Computed values

Within r²SCAN, triclinic AgMgVSO3 (space group P1) is found to have a compression modulus of 39 GPa.

triclinic Zn2SnSiSb2P2 (space group P1) was studied in PET-MAD-S 1.6 (machine-learned potential), where its compression modulus equals 60 GPa.